DFT results

Ba2Sc2Bi2As (I4/mmm) | r2SCAN+rVV10 | N(EF): 0.87 per eV per atom